Calculated properties

W3Mo5 in P2/m | GGA-PBE | volume 16 Å³ per atom